compound & symmetry & method & mean distance from the I site to its 2 nearest neighbours [Å] \\
\hline
At2I & C2 & rVV10 & 3.077 \\